First-principles data

With r2SCAN meta-GGA, we obtain for InTi3N2 (space group P63/mmc) a relative spread of the superconducting gap over the Fermi surface (r2SCAN, with any SOC correction) of 46 %, a London magnetic penetration depth of the defect-free crystal of 90 nm, a ξ_clean (r²SCAN, incl. spin-orbit coupling correction, if any) of 29 nm, a λ⟨ω²⟩ (r2SCAN, with any SOC correction) of 1093 meV² and an ω_log (r2SCAN, with any SOC correction) of 32.6 meV.